Calculated properties

Ga2Al2N3P (P3m1), on the lattice of In2Al2N3P by r2SCAN => min. optical phonon freq. at Γ (imag. as negative) 85.42 cm⁻¹
Zr2AgSi (P4/mmm) by HSE06 => min. optical phonon freq. at Γ (imag. as negative) 91.12 cm⁻¹
Sc5BN6 (P2/m, monoclinic) by r2SCAN => min. optical phonon freq. at Γ (imag. as negative) -643.6 cm⁻¹
Ba2CuAgCd2S5 (Cm, monoclinic), ε_biax = +0.75% in the (001) plane by HSE06 => min. optical phonon freq. at Γ (imag. as negative) 38.20 cm⁻¹